[r²SCAN+rVV10] hydroxylated (0001) slab of wurtzite ZnO (bridging OH: 5.6 nm⁻²), In atom (bonded to 2 O of the surface) of the adsorbed product of the step O-H* + InCp → O-In* + CpH, adsorbed at an areal density of 0.92/nm² (remark: the slab has an unscreened polarization field; the product may have lower forms): minimum adsorbate–substrate bond length d(In–O) = 2.10 Å, longest In–O(surf) bond length = 2.26 Å, vertical distance above the highest heavy atom of the adsorbate-free surface = 1.7 Å